First-principles data

Cs3As2I9 (P-3m1, no. 164) by PET-OMat-S (machine-learned potential) → elastic stiffness constant C44 2.40 GPa, highest Gamma-point phonon wavenumber of the calculated cell 174.8 cm^-1, ν_VRH 0.263, v_L (polycrystal) 1.572 km s⁻¹, polycrystalline shear wave velocity 0.892 km s⁻¹, elastic-constant Debye temperature T_D 82.30 K
AuCuSnBi (P3m1) by PET-OMAD-S (machine-learned potential) → elastic stiffness constant C44 28.67 GPa, ν_VRH 0.364, v_L (polycrystal) 3.144 km s⁻¹, polycrystalline shear wave velocity 1.455 km s⁻¹, elastic-constant Debye temperature T_D 175.1 K
NbMo2 (P-3m1) by SevenNet-0 (machine-learned potential) → elastic stiffness constant C44 38.68 GPa
Ti-Mo-W-Fe compound TiMo2WFe8 (P3m1, no. 156) by PET-OMat-S (machine-learned potential) → elastic stiffness constant C44 77.40 GPa, highest Gamma-point phonon wavenumber of the calculated cell 369.2 cm^-1, ΔE_mix vs. P3m1 TiMo3Fe8 and P3m1 TiW3Fe8 -1.663 meV atom⁻¹
NiCuSi (F-43m) by revPBE → elastic stiffness constant C44 7.00 GPa, ν_VRH 0.460, v_L (polycrystal) 4.864 km s⁻¹, polycrystalline shear wave velocity 1.319 km s⁻¹, elastic-constant Debye temperature T_D 186.8 K
ZnSiO3 (R32) by rigid-ion Morse (force field) → elastic stiffness constant C44 44.06 GPa, ν_VRH 0.349, v_L (polycrystal) 7.781 km s⁻¹, polycrystalline shear wave velocity 3.744 km s⁻¹, elastic-constant Debye temperature T_D 603.5 K
InBP2 (P3m1, no. 156) by MACE-MPA-0 (machine-learned potential) → elastic stiffness constant C44 21.79 GPa, ν_VRH 0.350, hardness (Vickers, empirical estimate) 3.540 GPa, v_L (polycrystal) 4.886 km s⁻¹, polycrystalline shear wave velocity 2.347 km s⁻¹, elastic-constant Debye temperature T_D 298.1 K
ordered In0.5Ga0.5S (R3m, no. 160) by PET-OMAD-S+D3(BJ) (machine-learned potential) → elastic stiffness constant C44 14.39 GPa, ν_VRH 0.273
NbVC (P3m1) by PET-OMat-S (machine-learned potential) → elastic stiffness constant C44 55.69 GPa
CdI2-type hafnium disulfide by PET-OMat-S+D3(BJ) (machine-learned potential) → elastic stiffness constant C44 14.24 GPa, ν_VRH 0.219
Hf2CoCuGe2 (hafnium cobalt copper germanide) (R3m, no. 160) by PET-OMat-S (machine-learned potential) → elastic stiffness constant C44 73.44 GPa, ν_VRH 0.266, v_L (polycrystal) 4.763 km s⁻¹, polycrystalline shear wave velocity 2.689 km s⁻¹, elastic-constant Debye temperature T_D 346.0 K
ordered FeSn0.5Ge0.5 (P-6m2, no. 187) by PET-OMat-S (machine-learned potential) → elastic stiffness constant C44 55.69 GPa
Co-Cu-Sn compound CoCuSn2 (P-3m1, no. 164) by MACE-MPA-0 (machine-learned potential) → elastic stiffness constant C44 48.39 GPa, ν_VRH 0.330
Mg3SiO5 (P4/nmm, no. 129) by rigid-ion Morse (force field) → elastic stiffness constant C44 92.78 GPa, highest Gamma-point phonon wavenumber of the calculated cell 971.9 cm^-1, ν_VRH 0.291, v_L (polycrystal) 8.788 km s⁻¹, polycrystalline shear wave velocity 4.771 km s⁻¹, elastic-constant Debye temperature T_D 719.1 K
ordered Hg0.5Zn0.5S0.5Se0.5 (R3m, no. 160) by Stillinger-Weber (force field) → elastic stiffness constant C44 25.63 GPa
Co-Ag-Cu compound CoAgCu2 (P4/mmm, no. 123) by EAM (force field) → elastic stiffness constant C44 58.05 GPa, ν_VRH 0.354, v_L (polycrystal) 4.299 km s⁻¹, polycrystalline shear wave velocity 2.044 km s⁻¹, elastic-constant Debye temperature T_D 288.3 K
zinc silicon nitride (ZnSiN2) (R3m, no. 160) by MACE-MPA-0 (machine-learned potential) → elastic stiffness constant C44 68.50 GPa
HfNbAlC (hafnium niobium aluminum carbide) (P-3m1, no. 164) by PET-OMAD-S (machine-learned potential) → elastic stiffness constant C44 109.2 GPa
ZrWTe8 (zirconium tungsten telluride) (P422, no. 89) by PET-OMat-S (machine-learned potential) → elastic stiffness constant C44 10.08 GPa
ZrWC (zirconium tungsten carbide) (P3m1, no. 156) by SevenNet-l3i5 (machine-learned potential) → elastic stiffness constant C44 77.88 GPa
Ti-Cu-Al compound TiCuAl (P3m1, no. 156) by DFT-PBE (remark: doubtful) → elastic stiffness constant C44 38.49 GPa, ν_VRH 0.336
LaY (P3m1) by SevenNet-0 (machine-learned potential) → elastic stiffness constant C44 4.90 GPa, ν_VRH 0.426, v_L (polycrystal) 2.585 km s⁻¹, polycrystalline shear wave velocity 0.928 km s⁻¹, elastic-constant Debye temperature T_D 96.09 K
chalcopyrite lithium indium telluride by CHGNet 0.3.0 (machine-learned potential) → elastic stiffness constant C44 2.37 GPa, ν_VRH 0.472, v_L (polycrystal) 2.718 km s⁻¹, polycrystalline shear wave velocity 0.625 km s⁻¹, elastic-constant Debye temperature T_D 65.70 K
ScIn3O6 (R3) by SevenNet-l3i5 (machine-learned potential) → elastic stiffness constant C44 60.58 GPa, ν_VRH 0.326, v_L (polycrystal) 6.171 km s⁻¹, polycrystalline shear wave velocity 3.133 km s⁻¹, elastic-constant Debye temperature T_D 445.3 K
W3Ru3AlSi2 (tungsten ruthenium aluminum silicide) (P-62m, no. 189) by PET-OMat-S (machine-learned potential) → elastic stiffness constant C44 91.17 GPa, highest Gamma-point phonon wavenumber of the calculated cell 437.7 cm^-1
ordered InSe0.25S0.75 (R3m, no. 160) by MACE-MPA-0+D3(BJ) (machine-learned potential) → elastic stiffness constant C44 12.62 GPa, highest Gamma-point phonon wavenumber of the calculated cell 296.3 cm^-1, ν_VRH 0.246
CdMnTe2 (cadmium manganese telluride) (P3m1, no. 156) by MACE-MPA-0 (machine-learned potential) (remark: not the ground state) → elastic stiffness constant C44 10.87 GPa, ν_VRH 0.353, v_L (polycrystal) 3.360 km s⁻¹, polycrystalline shear wave velocity 1.600 km s⁻¹, elastic-constant Debye temperature T_D 163.7 K
SrPbSi2O6 (P4/mmm) by MACE-MPA-0 (machine-learned potential) → elastic stiffness constant C44 200.8 GPa, highest Gamma-point phonon wavenumber of the calculated cell 689.6 cm^-1
Ta2Mo2CN (I-4m2, no. 119) by SevenNet-l3i5 (machine-learned potential) → elastic stiffness constant C44 64.32 GPa, ν_VRH 0.338, v_L (polycrystal) 5.212 km s⁻¹, polycrystalline shear wave velocity 2.577 km s⁻¹, elastic-constant Debye temperature T_D 365.7 K
ordered AlP0.5Sb0.5 (P3m1, no. 156) by MACE-MPA-0 (machine-learned potential) → elastic stiffness constant C44 30.69 GPa
Fe2PtNi9 (P-3m1) by EAM (force field) → elastic stiffness constant C44 63.38 GPa, ν_VRH 0.323, v_L (polycrystal) 5.169 km s⁻¹, polycrystalline shear wave velocity 2.641 km s⁻¹, elastic-constant Debye temperature T_D 395.3 K
Pd-Ni compound PdNi (P-6m2, no. 187) by PET-OMat-S (machine-learned potential) → elastic stiffness constant C44 44.49 GPa, ν_VRH 0.360, v_L (polycrystal) 4.948 km s⁻¹, polycrystalline shear wave velocity 2.312 km s⁻¹, elastic-constant Debye temperature T_D 326.9 K